formula  symmetry  case  method  workfunction [eV]
RhCu5  Cmmm  (100) surface, 3.7 Å film  vdW-DF-C09  4.90